Within r2SCAN+rVV10, TiGeMoS4 (P-1) is found to have a volume per atom of 18.8 A^3/atom.

Within r2SCAN+U, AlMoO3 (P6_3/mmc) is found to have an E_f of -2.65 eV per atom.

Within DFT (PBEsol), FeNi2Ge3 (Pnma) is found to have a largest atom-resolved magnetic moment of 0.68 μ_B, a μ_0M of 0.00 T, a magnitude of the spin polarization at the Fermi level of 0.00 % and an energy by which FM order is favored over the best competing order of -8 meV per magnetic atom.

Within DFT (r2SCAN), LaNi8 (R-3m) is found to have a largest atom-resolved magnetic moment of 1.04 μ_B, a μ_0M of 0.41 T, a magnitude of the spin polarization at the Fermi level of 70 % and an energy by which FM order is favored over the best competing order of 51 meV per magnetic atom.